DFT results

monoclinic Mg2CdZnO4 (010) surface (Cm), t_film = 5.0 Å
functional: DFT-LDA
ionization potential: 5.66 eV

Ca8BiSb5 (I-4), Sn substituting for Sb (site 1 of 2), 1 in 10
functional: TASK
density of states within about 0.4 eV of the Fermi level: 0.457 states/eV per atom